{"formula": "GaPtW6", "sg": "Pm-3, No. 200", "xc": "PET-OMat-S (machine-learned potential)", "E_form [eV per atom]": 0.04}
{"formula": "Pt3Se2", "sg": "R32, No. 155", "xc": "MACE-MPA-0 (machine-learned potential)", "E_form [eV per atom]": -0.06}
{"formula": "Ca2Pt3Sb", "sg": "R-3m, No. 166", "xc": "HSE06", "remark": "doubtful: it includes the strain energy of another functional's geometry", "E_form [eV per atom]": -1.00}
{"formula": "BaCo2Sb2", "sg": "I4/mmm", "xc": "PET-OMat-S (machine-learned potential)", "E_form [eV per atom]": -0.36}
{"formula": "In5AlAs3Sb3", "sg": "P3m1", "xc": "PET-MAD-S 1.6 (machine-learned potential)", "E_form [eV per atom]": -0.30}
{"formula": "CuGaGe", "sg": "F-43m, No. 216", "xc": "r2SCAN", "E_form [eV per atom]": 0.03}
{"formula": "O6PbSnTi2", "sg": "P4mm, No. 99", "xc": "r²SCAN+rVV10", "E_form [eV per atom]": -2.56}
{"formula": "Rb2TeCl4I2", "sg": "I4/m", "xc": "vdW-DF3-opt2", "remark": "doubtful: it includes the strain energy of another functional's geometry", "E_form [eV per atom]": -1.34}
{"formula": "FeMnNi4Pt2", "sg": "C222, No. 21", "xc": "PET-OMat-S (machine-learned potential)", "E_form [eV per atom]": -0.19}
{"formula": "AlBi2Ga2P", "sg": "Imm2, No. 44", "xc": "PBEsol+D3(BJ)", "remark": "doubtful: it includes the strain energy of another functional's geometry", "E_form [eV per atom]": 0.04}
{"formula": "Ru3Ta2", "sg": "I4/mmm, No. 139", "xc": "r²SCAN+SOC", "remark": "doubtful: it includes the strain energy of another functional's geometry", "E_form [eV per atom]": -0.31}
{"formula": "In4As3P", "sg": "Pm-3m", "xc": "HSE06", "E_form [eV per atom]": -0.05}
{"formula": "AlBaGe2In", "sg": "P3m1, No. 156", "xc": "MACE-MPA-0 (machine-learned potential)", "E_form [eV per atom]": -0.31}
{"formula": "Mo2RuNi", "sg": "I4/mmm", "xc": "PBEsol", "E_form [eV per atom]": -0.02}
{"formula": "LaLuO6Y2", "sg": "P3m1, No. 156", "xc": "MACE-MPA-0 (machine-learned potential)", "E_form [eV per atom]": -3.63}
{"formula": "Cd4TeSe3", "sg": "Pm-3m", "xc": "AM05", "E_form [eV per atom]": -0.39}
{"formula": "Ag2Au3Sn", "sg": "P1, No. 1", "xc": "r2SCAN", "E_form [eV per atom]": -0.05}
{"formula": "AsIn3P2", "sg": "P3m1, No. 156", "xc": "LDA", "remark": "doubtful: it includes the strain energy of another functional's geometry", "E_form [eV per atom]": -0.21}
{"formula": "In2AlP3", "sg": "Cm", "xc": "HSE06", "E_form [eV per atom]": -0.06}
{"formula": "RhRuScZr", "sg": "P4mm, No. 99", "xc": "r²SCAN+rVV10", "E_form [eV per atom]": -0.87}
{"formula": "CaS2Sr", "sg": "R-3m, No. 166", "xc": "r2SCAN", "E_form [eV per atom]": -2.47}
{"formula": "AuLaSeTe", "sg": "R-3m, No. 166", "xc": "PBEsol", "E_form [eV per atom]": -1.12}
{"formula": "AsBa2SbZn", "sg": "P2_1/m, No. 11", "xc": "PBEsol", "E_form [eV per atom]": -0.88}
{"formula": "GaPtSrZn2", "sg": "Imm2, No. 44", "xc": "PBEsol", "E_form [eV per atom]": -0.51}
{"formula": "As4Ca2SiSn", "sg": "I-4, No. 82", "xc": "HSE06", "E_form [eV per atom]": -0.61}
{"formula": "CFe2Ga2Y", "sg": "P4/mmm, No. 123", "xc": "LDA", "E_form [eV per atom]": -0.47}
{"formula": "AsO6SbSr", "sg": "P312, No. 149", "xc": "LAK", "E_form [eV per atom]": -2.10}
{"formula": "GeSi3W2", "sg": "P4/nmm, No. 129", "xc": "r²SCAN+D3(BJ)-ATM+SOC", "E_form [eV per atom]": -0.20}
{"formula": "Cd3Mg3S5Te", "sg": "P3m1", "xc": "BEEF-vdW", "E_form [eV per atom]": -1.03}
{"formula": "Ga3In2Sb5", "sg": "I-4m2, No. 119", "xc": "r2SCAN", "E_form [eV per atom]": -0.22}
{"formula": "Br2INa", "sg": "R-3m, No. 166", "xc": "LDA", "E_form [eV per atom]": -1.12}
{"formula": "InGaAl2SbAs3", "sg": "Cm", "xc": "optB88-vdW", "remark": "doubtful: it includes the strain energy of another functional's geometry", "E_form [eV per atom]": -0.09}